Computed values

monoclinic aluminum indium nitride (AlInN2) (Cm, #8), -0.75% biaxial strain in the (001) plane | r2SCAN | volume 12.7 Å³ per atom